When Ba₂PdBi₅ (I4mm) is calculated with r2SCAN+rVV10, the computed E_g (with SOC) is 0.00 eV. When TiNb₃Te₆ (P6₃22) is calculated with r2SCAN+rVV10, the computed E_g (with SOC) is 0.00 eV. We ran DFT (r2SCAN) on HfRhCu₂ (I4/mmm) and found that its computed E_g (with SOC) is 0.00 eV. We ran r2SCAN+rVV10 on Pa₂Se₄I (Ima2) and found that its computed E_g (with SOC) is 0.00 eV. We ran hybrid DFT (HSE06) on PtVSe₅ (Cmcm) and found that its computed E_g (with SOC) is 0.00 eV. When Ta₂Au (I4/mmm) is calculated with DFT (r2SCAN), the computed E_g (with SOC) is 0.00 eV. When BaIr₂Ge₂ (P2₁/c) is calculated with DFT (r2SCAN), the computed E_g (with SOC) is 0.00 eV. We ran hybrid DFT (HSE06) on Pt₂Te (C2/m) and found that its computed E_g (with SOC) is 0.00 eV. When Ba6AsTe2I3 (C2/m) is calculated with r2SCAN+rVV10, the computed E_g (with SOC) is 0.00 eV. When Ta3W (Pm-3n) is calculated with DFT (r2SCAN), the computed E_g (with SOC) is 0.00 eV. When Sr6PtAu5 (Cmmm) is calculated with DFT (r2SCAN), the computed E_g (with SOC) is 0.00 eV. When Sr₃Ni₂Sb₄ (C2/m) is calculated with r2SCAN+rVV10, the computed E_g (with SOC) is 0.00 eV.